{"compound": "CaGa2AsPO7", "space_group": "R3", "method": "AM05", "calculated VBM–CBM gap [eV]": 3.43}
{"compound": "MoNiAg2Al6", "space_group": "Amm2", "system": "at 9 gigapascals", "method": "HISS", "calculated VBM–CBM gap [eV]": 0.00}
{"compound": "Ba3PbW2O6F8", "space_group": "P1", "system": "lattice fixed to that of Ba3CaW2O6F8", "method": "r2SCAN0", "calculated VBM–CBM gap [eV]": 5.69}
{"compound": "InAlO3", "space_group": "R3c", "system": "ε_biax = -1.5% in the (0001) plane, all other strains zero", "method": "optB88-vdW", "calculated VBM–CBM gap [eV]": 2.72}
{"compound": "Hf2SiGeO8", "space_group": "Cmmm", "method": "GW (G0W0 from r2SCAN)", "calculated VBM–CBM gap [eV]": 3.77}
{"compound": "CuAlSTe", "space_group": "C2", "method": "vdW-DF-cx", "calculated VBM–CBM gap [eV]": 0.94}
{"compound": "CH4N2Se", "space_group": "P-421m", "method": "r2SCAN+D4", "calculated VBM–CBM gap [eV]": 3.70}
{"compound": "MgSnS2", "space_group": "P4/mmm", "method": "DFT-HSE06", "calculated VBM–CBM gap [eV]": 0.00}